{"formula": "NiSm4Zn", "sg": "F-43m, No. 216", "case": "pair: Ni Zn", "xc": "a learned potential", "cost of the cheapest exchange of two atoms by a learned potential, in cells that it relaxed and DFT didn't [eV]": 0.93, "height of the lowest other order in the smallest cells, or in any if it lies clearly below the crystal, by a learned potential, in cells that it relaxed and DFT didn't [meV per atom]": 35}
{"formula": "ordered CdSn0.5Si0.5P2", "sg": "I-4, No. 82", "case": "pair: Si Sn", "xc": "a learned potential", "cost of the cheapest exchange of two atoms by a learned potential, in cells that it relaxed and DFT didn't [eV]": 0.19, "height of the lowest other order in the smallest cells, or in any if it lies clearly below the crystal, by a learned potential, in cells that it relaxed and DFT didn't [meV per atom]": 1}
{"formula": "Cu2ZnSnTe2Se2", "sg": "C2", "case": "pair: Cu Zn", "xc": "a learned potential", "cost of the cheapest exchange of two atoms by a learned potential, in cells that it relaxed and DFT didn't [eV]": 0.22, "height of the lowest other order in the smallest cells, or in any if it lies clearly below the crystal, by a learned potential, in cells that it relaxed and DFT didn't [meV per atom]": -3}